Computed values

ordered TiPtPdIn0.5Al0.5 (No. 115) by DFT-r2SCAN -> formation energy -0.84 eV per atom
CaSnO3 (Imma) by DFT-PBEsol -> formation energy -2.31 eV per atom
La4IrIn3 (Pmm2) by DFT (LDA) (remark: doubtful: it includes the strain energy of another functional's geometry) -> formation energy -0.47 eV per atom
cadmium gallate (No. 111) by DFT (LDA) (remark: doubtful: it includes the strain energy of another functional's geometry) -> formation energy -1.84 eV per atom [lab value: CdGa2O4 (Fd-3m): formation enthalpy = -324.1 kcal/mol, or -2.008 eV/atom (298 K)]
La2C (P4/mmm) by TM -> formation energy 0.02 eV per atom
Sc6Lu2InS3 (No. 12) by r²SCAN+rVV10 -> formation energy -1.16 eV per atom
ordered HgSn0.5Si0.5As2 (No. 82) by DFT-PBEsol -> formation energy 0.00 eV per atom
Zr2Nb2CN3 (No. 65) by DFT-PBEsol -> formation energy -1.35 eV per atom
TiNbNi (No. 69) by DFT-HSE06 (remark: doubtful: it includes the strain energy of another functional's geometry) -> formation energy -0.21 eV per atom
MgPtSi (No. 216) by PET-OMAD-S (machine-learned potential) -> formation energy -0.59 eV per atom
CsRbTe2 (Pmc21) by optB88-vdW -> formation energy -1.07 eV per atom
TiPtAg (No. 107) by OFR2 -> formation energy -0.54 eV per atom
Sc4Pd3PtBi4 (No. 215) by DFT-HSE06 -> formation energy -1.08 eV per atom
ordered Rb0.8Na0.2H (No. 166) by DFT-r2SCAN -> formation energy -0.23 eV per atom
BaAgBiTe3 (No. 11) by PBEsol+D3(BJ) (remark: doubtful: it includes the strain energy of another functional's geometry) -> formation energy -0.63 eV per atom
LuMoN3 (No. 40) by r²SCAN+rVV10 -> formation energy -1.10 eV per atom
LaIrSi3 (No. 107) by RPA@r²SCAN (remark: doubtful: it includes the strain energy of another functional's geometry) -> formation energy -0.79 eV per atom
Rb2Zn2H4ClF (No. 139) by DFT-r2SCAN -> formation energy -0.69 eV per atom
Hf2AlC (No. 166) by DFT-HSE06 -> formation energy -0.76 eV per atom
Ta2WGeSi5 (No. 5) by PET-OMat-S (machine-learned potential) -> formation energy -0.34 eV per atom
Sr3PbO4 (No. 221) by SCAN (remark: doubtful: it includes the strain energy of another functional's geometry) -> formation energy -2.57 eV per atom
Ge5SSe3Te (R3m) by DFT-HSE06 -> formation energy -0.14 eV per atom
Mo4Al3 (No. 191) by DFT (LDA) -> formation energy -0.13 eV per atom
NaLi2TaSSe3 (Cm) by SCAN (remark: doubtful: it includes the strain energy of another functional's geometry) -> formation energy -1.18 eV per atom
Nb2RuAl3 (R-3m) by DFT-HSE06 -> formation energy -0.55 eV per atom
B2Al2NP3 (No. 5) by DFT-r2SCAN -> formation energy -0.48 eV per atom
KInO2 (Pna21) by MACE-MPA-0+D3(BJ) (machine-learned potential) -> formation energy -1.72 eV per atom
TaTi2N3 (Amm2) by BLYP (remark: doubtful: it includes the strain energy of another functional's geometry) -> formation energy -1.42 eV per atom
Cs2OsZnC6N6 (Fm-3m) by DFT (LDA) -> formation energy -0.21 eV per atom
NbSi5C6 (No. 156) by DFT (LDA) -> formation energy -0.11 eV per atom
PdAuAgIn (Pmmm) by PET-OMat-S (machine-learned potential) -> formation energy -0.28 eV per atom
Ti2TaCu3 (No. 10) by DFT (LDA) (remark: doubtful: it includes the strain energy of another functional's geometry) -> formation energy -0.01 eV per atom